DFT results

F6 Ga1 Tl1 in R-3; GGA-PBEsol; energy of formation: -2.20 eV/atom
Cu1 Li1 Mg1 Sn1 in F-43m; r²SCAN; energy of formation: -0.23 eV/atom